Calculated properties

BLYP run on ordered Sn0.5Si0.5O2 (space group P2) (remark: doubtful: it includes the strain energy of another functional's geometry) finished: formation energy = -2.06 eV/atom
SevenNet-l3i5 (machine-learned potential) run on CoFe2Ge2Mn (space group P3m1) finished: formation energy = -0.18 eV/atom
PBEsol run on Co6Fe3GeSi2 (space group P-3m1) finished: formation energy = -0.31 eV/atom
PBE run on PS4V, 2D sheet (remark: doubtful: it includes the strain energy of another functional's geometry) finished: formation energy = -0.46 eV/atom
PBEsol run on Co2NiSi6 (space group Immm) finished: formation energy = -0.56 eV/atom
r2SCAN run on CoNi3Si8 (space group Cmmm) finished: formation energy = -0.40 eV/atom
r2SCAN run on ordered Sn0.5Ge0.5S (space group P4/mmm) finished: formation energy = -0.23 eV/atom
r2SCAN run on MgSnO2 (space group P4mm) (remark: doubtful: it includes the strain energy of another functional's geometry) finished: formation energy = -1.93 eV/atom